monoclinic PtPd6 (C2/m, no. 12), in the Rh6Pt lattice; GFN1-xTB (tight binding); shear modulus (VRH average) 10.77 GPa; isotropic Young's modulus in the Voigt–Reuss–Hill (VRH) scheme 31.80 GPa; polycrystalline Poisson's ratio ν (Hill average) 0.476; polycrystalline longitudinal elastic wave velocity vl 4.205 km/s; transverse elastic wave velocity in the polycrystal 0.897 km/s; Debye temperature (elastic) 124.4 K
Hf2VTe6 (C2/m); rVV10 (remark: without LO-TO splitting); highest-frequency Γ mode without LO–TO splitting 209 cm-1
orthorhombic Rh2Ta (Immm, no. 71); PBEsol; average volume per atom 15 Å3/atom
trigonal Co2IrTi3 (P-3m1, no. 164), under uniaxial strain of +3% in the [1-100] direction; PBEsol; calculated band gap 0.0 eV
tetragonal Tl2NaKCl8 (I-4, no. 82), under uniaxial strain of -2% in the [100] direction; PBEsol; average electron effective mass 0.52 m_0
SrCaIr3Rh (R-3m), R-3m order with 25% unlike pairs; PET-OMat-S (machine-learned potential); energy difference ΔE with respect to the R3m ordered configuration -7.083 meV atom⁻¹
trigonal Cu2CaSrAs2 (P-3m1, no. 164), under uniaxial strain of +1.5% in the [0001] direction; PBEsol; average DOS within approximately ±0.2 eV of the Fermi level 0.139 states/eV per atom; strain energy 0.824 meV atom⁻¹; axial stress under uniaxial loading (tensile positive) 1.119 GPa
15R-ZnS (R3m, no. 160), applied [1-100]–[11-20] shear of +0.75%; HSE06; calculated minimum direct energy gap 3.433 eV; vs lab value: unstrained ZnS (zincblende, F-43m): band gap 3.54 eV (300 K, direct)